## indium monotelluride (space group R3m), isolated sheet, 3 layers
r2SCAN+D3(BJ) results
cleaving energy: 0.24 J/m²